DFT results

We ran DFT-HSE06 on the (100) surface of Pb3S2Se in Immm (8.4 Å film) and found that its calculated band gap is 1.89 eV. When Cu2CdGeSe2Te2 in C2 is calculated with PBE0 (remark: doubtful), the calculated widest gap near the Fermi level is 1.405 eV.